Calculated properties

crystal  space group  system  method  total energy minus that of the P-6m2 configuration in which 33% of pairs are unlike [meV/atom]
ordered AlSe0.5S0.5  P-6m2  P-6m2 order with 0% unlike pairs  r2SCAN+D3(BJ)  -0.104